Simulation summary

Q: What does PBEsol give for lanthanum iron scandium oxide (LaFeSc<sub>2</sub>O<sub>6</sub>) (I-42m) (remark: not the ground state)?
A: The energy of formation is -2.74 eV per atom.

Task: estimate the revTPSS result for BiCl<sub>2</sub>F<sub>2</sub>Na (P4mm) (remark: doubtful).
Answer: hole mass (harmonic mean over directions) 4.000 m_e

Task: estimate the LDA result for CaGeO<sub>2</sub>Pb<sub>5</sub>Sn (Amm2).
Answer: energy of formation -0.62 eV per atom

Task: estimate the LDA+U result for tin zirconium titanium oxide (Sn<sub>2</sub>ZrTiO<sub>6</sub>) (P4mm) (remark: doubtful: it relaxed to a cell whose proportions differ from the given one's by over 8%).
Answer: mean electron mass 0.92 electron masses

Task: estimate the PBE result for Ti10Co3Sb3 (P-62m).
Answer: net moment 0.00 μB per atom

Q: What does PBE+D3(BJ) give for AsCd<sub>2</sub>I (R3m)?
A: The energy of formation is -0.28 eV per atom.

Task: estimate the PBE+U result for gadolinium zinc germanide (Gd<sub>3</sub>ZnGe<sub>2</sub>) (Pnma).
Answer: energy of formation -0.68 eV per atom

Q: What does PBEsol give for scandium aluminum nitride (ScAlN<sub>2</sub>) (P3m1) (P = 15 GPa)?
A: The change in volume is -11.59 %.